First-principles data

r2SCAN+D4 run on triclinic As2P12Se6 (#1) finished: magnetic moment per atom = 0.00 μ_B/atom